Computed values

With DFT (r2SCAN), we obtain for Nb$_{2}$B [I4/mcm, #140] a reflectance at 450 nm of 54 %, a reflectance at 550 nm of 57 %, a reflectance at 633 nm of 57 % and a reflectance at 650 nm of 58 %.

Calculations on Al$_{2}$ZnCuLa [Imm2, #44] with DFT (r2SCAN) yield a reflectance at 450 nm of 55 %, a reflectance at 550 nm of 56 %, a reflectance at 633 nm of 56 % and a reflectance at 650 nm of 55 %.